With rev-vdW-DF2, we obtain for Lu3Ru2In in Cmcm a volume of 20.1 Å³/atom.
With r2SCAN+U, we obtain for Ni₅Ta₃O₁₂ in R3̄, No. 148 an elastic shear modulus of 76 GPa and a Young's modulus of elasticity of 199 GPa.
With r²SCAN, we obtain for a neutral Ga monovacancy (V_Ga) in CaGaI₃ in Pnma, No. 62 a change in total supercell magnetisation on introducing a vacancy of 1 μB.
Calculations on Mg₆NiFeO₈ in I4/mmm, No. 139 with r2SCANh yield a formation energy per atom of -2.62 eV per atom.
With HSE, we obtain for Ca₂ErTaO₆ in Pc, No. 7 (remark: 4f levels left out) a calculated minimum vertical gap between the valence and conduction bands of 6.15 eV.
With r2SCAN+rVV10, we obtain for PoS in Cccm, No. 66 (remark: with most of the surface rearranged) an area-averaged γ of the equilibrium crystal shape (ECS) of 0.36 J/m², a dominant facet family's share of the equilibrium crystal shape (ECS) area of 42 %, a particle flatness (Wulff model) of 1.02, an elongation of the Wulff shape of 1.46, a sphericity of the Wulff shape of 0.93 and a formation energy at a particle size of 5 nm of 0.091 eV per atom.
Calculations on Sc₇As₃Se in P3m1, No. 156 with r²SCAN (remark: the magnetic order is undecided) yield a largest atomic magnetic moment of 0.26 μB, a volume magnetization μ0M of 0.05 T, an absolute spin polarisation at the Fermi level of 15 % and a FM stabilisation energy against the most favourable competing order of 0.0 meV per magnetic atom.
With r²SCAN, we obtain for MgHf₃N₄ in P6₃/mmc, No. 194 a magnetic moment per atom of 0.00 μ_B/atom.
Calculations on Ba₄Pb₂CuTi₄TaNb₂O₂₂ in P4/mmm, No. 123 with HSE yield a calculated minimum vertical gap between the valence and conduction bands of 2.53 eV.
Calculations on SrPt3Al2 in P6/mmm with r²SCAN yield an elastic shear modulus of 75 GPa and a Young's modulus of elasticity of 192 GPa.
As measured, CdSiP2 (chalcopyrite, I-42d) has a band gap of 2.2 eV (298 K). Calculations on CdSiP2 in Pca21 with HSE yield a calculated E_gap of 2.21 eV.
Calculations on CuGaGeSiP₄ in I4̄, No. 82 with r2SCAN+rVV10 yield a volume of 18.7 Å³/atom.